DFT results

W4Mo3N7 (space group P-6m2), P-6m2-type order, 14% pairs of dissimilar atoms | PET-OMat-S (machine-learned potential) | energy relative to the P-6m2 ordering with 21% unlike pairs -0.220 meV atom⁻¹